Calculated properties

At the r²SCAN level, hexagonal Hf$_2$Co$_{12}$Si$_7$ (P$\bar{6}$, No. 174) shows a ⟨q$_{Bader}$⟩(Hf) of 1.81 e, a ⟨q$_{Bader}$⟩(Co) of -0.46 e and a ⟨q$_{Bader}$⟩(Si) of 0.28 e. At the r²SCAN level, tetragonal BiPtScO$_6$ (P4$_2$nm, No. 102) shows an enthalpy of formation of -1.63 eV atom⁻¹.